crystal; symmetry; system; functional; remark; result
LiS3Se2Y3; P-62m; -; DFT-LDA; -; formation enthalpy -1.5 eV per atom
3R-MoSSe; R3m; sheet, 2 layers; rev-vdW-DF2; doubtful; E_vac − E_VBM 4.7 eV
ordered ReS1.5Se0.5; Pm; Bi_Se center, 1/4 substitution; PBE+D3(BJ); -; substitutional energy 0.6 eV
Ag6SbSn; Pmm2; Va_Ag^0 center (site 1 of 4), 32-atom cell, μi = μi(pure element); PET-MAD-S 1.6 (machine-learned potential); -; defect formation enthalpy ΔHf 0.3 eV
HgPbTe2; R3m; freestanding sheet, thickness of 2 layers; r²SCAN+D3(BJ); -; harmonic average of the effective mass of holes over crystal directions 0.741 m_0
ordered Sn0.75Ge0.25O2; Immm; F_O center (site 3 of 3), 1/16 substitution; SevenNet-l3i5 (machine-learned potential); -; substitutional energy -0.2 eV
C3Mo2W(11-20) surface; P-6m2; 7.2 Å thick; r2SCAN meta-GGA; -; E_vac − EF 4.4 eV
β-SbO2; C2/c; (001) surface, 11.7 Å film; DFT (PBEsol); -; E_vac − EF 6.4 eV
I2Pb; -; Bi_Pb center in a sheet, 1/12 substitution; r2SCAN meta-GGA; -; E_vac − E_CBM 3.8 eV
ordered Hg0.5Mg0.5S(110) surface; P4/mmm; 10.7 Å thick; PET-OMat-S (machine-learned potential); -; surface energy σ 0.2 J/m^2
GaInMgO4(11-20) surface; R3m; 5.0 Å thick; r2SCAN meta-GGA; -; surface energy σ 1.4 J/m^2
SnGe2SiO8; Pm; -; MACE-MPA-0+D3(BJ) (machine-learned potential); -; "polycrystalline shear modulus in the Voigt-Reuss-Hill approximation 131.0 GPa; Hill Young's modulus EH 328.8 GPa; Poisson's ratio νH in the Hill approximation 0.255; vL (polycrystal) 8.197 km s⁻¹; polycrystalline transverse sound velocity 4.703 km s⁻¹; Debye characteristic temperature from elastic data 726.5 K"
half-Heusler FeSbTi; -; -; BLYP; doubtful: it includes the strain energy of another functional's geometry; formation enthalpy -0.2 eV per atom
ZrOS; P213; N substituting for S, 1 in 8; WC; -; "net magnetic moment of the simulation cell (spin only) 1 Bohr magnetons; largest local magnetic moment (spin contribution) 0.572 Bohr magnetons"
Li5Al4; P-3m1; -; SevenNet-0 (machine-learned potential); without LO-TO splitting; highest optical phonon frequency at Γ 321 1/cm
L12 NbRu3(111) surface; Pm-3m; 11.2 Å thick; DFT (PBE); -; E_vac − EF 4.6 eV
GeSi2; C2/m; Va_Si^0 center (next to 2 Ge and 2 Si), supercell of 36 atoms; DFT (PBE); doubtful; "net magnetic moment of the simulation cell (spin only) 0.400 Bohr magnetons; largest local magnetic moment (spin contribution) 0.062 Bohr magnetons"
fcc Ag(001) surface; -; 6.1 Å thick; DFT (PBE); -; density of states within about 0.2 eV of the Fermi energy 0.284 states/eV per atom
orthorhombic PdSi(010) surface; -; 3.5 Å thick; DFT (PBE); -; surface energy σ 1.3 J/m^2
NbO4Sc; C2/c; -; DFT (PBE); -; incompressibility 146 GPa
ordered In0.5Al0.5As0.5Sb0.25P0.25; Pm; -; HSE06@PBE; -; computed band-gap energy 0.9 eV
ScInGaAlO6; R3; -; SevenNet-l3i5 (machine-learned potential); -; "polycrystalline shear modulus in the Voigt-Reuss-Hill approximation 82.18 GPa; Hill Young's modulus EH 214.6 GPa; elastic constant C11 322.2 GPa; elastic constant C12 152.2 GPa; elastic constant C13 113.7 GPa; elastic constant C33 266.5 GPa"
trigonal Se; -; I_Se center, 1/27 substitution; PBE+D3(BJ); -; "unit-cell parameter a 4.066 Å; c 5.227 Å; avg. dopant–NN distance (2 neighbors) 2.961 Å; ΔV/V (per-atom volumes) 2.283 %"
BBe2F2KO3; R32; P_O center, 1/12 substitution; r2SCAN meta-GGA; -; "net magnetic moment of the simulation cell (spin only) 1 Bohr magnetons; largest local magnetic moment (spin contribution) 0.214 Bohr magnetons"